When MgHg₅S₅Se (Cm, monoclinic) is calculated with LAK (remark: doubtful: it includes the strain energy of another functional's geometry), the E_f is -0.30 eV/atom.